Computed values

bond scission of adsorbed CHNH2 that gives CHNH* and H* on molybdenum (111); optB88-vdW//rev-vdW-DF2 (remark: not checked against measurements); reaction energy (each species adsorbed separately) -0.58 eV
the reaction CH3N(CH)CH2CN(CH)CH3* → CH3N(CH)CCH2* + CH3NCH* on Al/Co-terminated CoAl(110); optB88-vdW//rev-vdW-DF2 (remark: the same calculation in rev-vdW-DF2 missed its lab check); activation barrier from the adsorbed reactant 0.48 eV
amorphous TiO2 with 4.1 OH per 100 Å² of surface, bis(cyclopentadienyl)dimethylhafnium adsorbed, A = 1.46 nm², P = 10 Pa; transition-state theory on ωB97M-V//r²SCAN+rVV10 (remark: not checked against measurements; one patch of a glass that a learned potential made); log10 of the equilibrium fractional coverage by the intact molecule, ignoring reactions (250 °C) -3.5
tetragonal CuAl2 (space group #140), substrate-free layer, 0.5 nm thick, parallel to the (100) plane, 5 atomic planes, both surfaces truncated at the Al plane 1.09 Å above the next Al plane, current in the [001] direction at 300 K; PBEsol on rescaled r²SCAN geometries (remark: not checked against measurements); ballistic conductance per width 9.47 G₀/nm; ballistic conductance per cross-sectional area 1.47 ×10¹⁵ S/m²; ratio to the bulk's ballistic conductance per area 1.28; ratio to the bulk's conductivity (at the same constant relaxation time) 1.15
clean C54-TiSi2(001) slab, C atom (bonded to 3 H and C) of intact adsorbed Pt(MeCp)Me3, coverage 0.64 × 10¹⁴ cm⁻²; r²SCAN ΔSCF on r²SCAN+rVV10 geometries (remark: not checked against measurements; the thin slab distorts; the surface is metastable, as it has a lower form; partly dissociated, with a bond stretched by over 18%; at best metastable, as a reacted form is lower); core-level C 1s binding-energy shift (relative to C bonded to 3 H and C in gaseous Pt(MeCp)Me3, after adding the adsorbate-free surface's work function) -1.87 eV; initial-state part of the C 1s shift (relative to C bonded to 3 H and C in gaseous Pt(MeCp)Me3, after adding the adsorbate-free surface's work function) 0.25 eV; final-state (screening) part of the C 1s shift (relative to C bonded to 3 H and C in gaseous Pt(MeCp)Me3, after adding the adsorbate-free surface's work function) -2.12 eV
gaseous RhCl(PF3), name: chloro(trifluorophosphine)rhodium; ωB97M-V without VV10//ωB97X-D3(BJ) (remark: not checked against measurements; a ground state's spin is unsure); mean static electronic polarizability 11.2 Å³
TaCl5 on a Si0.5Ge0.5(100) slab with Si-bound OH and Ge-bound H on each dimer, on alternating sides of the row, coverage 0.82 × 10¹⁴ cm⁻², molecular state; RPBE-D3//r²SCAN+rVV10 (remark: not checked against measurements; one random arrangement of the alloy); adsorption energy (negative if bound) -1.17 eV
breaking of the silicon-silicon bond in Si(SiH3)F2-SiH3 (a molecular model of silicon) by HF under aqueous conditions, explicit solvation by 4 further H2O, 1 mol dm⁻³ etchant, by an associative mechanism; r²SCAN-D4/SMD//B3LYP-D4 (remark: this method missed its lab check); Gibbs energy of the reactant complex relative to the separated reactants (25 °C) 22.4 kJ/mol; Gibbs energy of the first transition state relative to the separated reactants (Si-F forms and H transfer, 25 °C) 22.8 kJ/mol; Gibbs energy of the intermediate relative to the separated reactants (adduct, 25 °C) 9.5 kJ/mol; Gibbs energy of the second transition state relative to the separated reactants (Si-Si breaks and 2 H transfers, 25 °C) 60.0 kJ/mol; Gibbs energy of the product complex relative to the separated reactants (25 °C) -98.6 kJ/mol
vapor-phase elimination of atomic Cl from LaCl3(PH3) to give LaCl2(PH3); ωB97M-V//ωB97X-D3(BJ) (remark: not checked against measurements); bond dissociation energy at 0 K 5.52 eV
β-Si3N4(0001) with 6.0 OH and 6.0 NH per nm², reaction O-H* + Ru(cymene)(chd) → O-Ru(cymene)(chd·H)* (Ru(cymene)(chd) = (1,3-cyclohexadiene)(p-cymene)ruthenium), 1.50 nm² cell; r²SCAN+rVV10 (remark: this method missed its lab check on barriers; a lower path may exist; the slab has a lower form); activation barrier (from the adsorbed state) 1.56 eV; transition-state energy (relative to the separated reactants) 0.68 eV
amorphous indium gallium zinc oxide with an atomic ratio of In:Ga:Zn = 2:1:2, O atom (bonded to 2 In and 1 Zn; 3.55 Å from the defect) at an O vacancy holding one H (charge -1; as H on metal; the missing O was bonded to 3 In and 1 Ga; nearest metals Ga at 1.6 Å, In at 2.2 Å, In at 2.4 Å, In at 2.5 Å and Ga at 3.4 Å); r2SCAN (remark: such values missed their lab check; a learned potential made the glass; the structure isn't a minimum in HSE06; it may ionize in a larger cell; metals trap two of the electrons, and in HSE06 such forms are almost never as stable as charge +1); quadrupole coupling C_Q of ¹⁷O 5.15 MHz; field-gradient asymmetry η 0.28
clean copper (111) surface, ordered monolayer of the sulfonic acid C10H5F17O3S (R-SO3H → RSO3* + ½ H2, R = 1H,1H,2H,2H-perfluorodecyl), molecular coverage 3.64 nm⁻², 2 per periodic cell; BEEF-vdW on rev-vdW-DF2 geometries (remark: this kind of calculation missed its lab check; such changes were mostly too negative); change in work function on coating 1.05 eV